{"compound": "NpCu4Al8", "space_group": "I4/mmm", "method": "HSE", "net spin moment [μ_B/atom]": 0.3}
{"compound": "RbGdTe2", "space_group": "R-3m", "method": "r²SCAN", "net spin moment [μ_B/atom]": 1.8}
{"compound": "MnZr3O8", "space_group": "R-3m", "system": "on the lattice of MnRh3O8", "method": "HSE", "net spin moment [μ_B/atom]": 0.2}
{"compound": "ScNiO3", "space_group": "Pnma", "system": "spins alternating (001) planes", "method": "r²SCAN", "net spin moment [μ_B/atom]": 0.0}
{"compound": "PrSCl", "space_group": "P4/nmm", "system": "sheared by +3.6% between the [110] and [001] axes", "method": "GGA-PBEsol", "net spin moment [μ_B/atom]": 0.7}
{"compound": "Co6PtGe4", "space_group": "P3m1", "system": "biaxial ε∥ = -1.5%, (0001) plane", "method": "TASK", "net spin moment [μ_B/atom]": 0.6}
{"compound": "MnCu2Ga", "space_group": "P4/mmm", "method": "GGA-PBEsol", "remark": "not the ground state; doubtful: it relaxed to a cell whose proportions differ from the given one's by over 8%", "net spin moment [μ_B/atom]": 0.6}
{"compound": "copper(II) metavanadate (CuV2O6)", "space_group": "P-1", "system": "biaxial ε∥ = -2.4%, (001) plane", "method": "N12-SX", "net spin moment [μ_B/atom]": 0.1}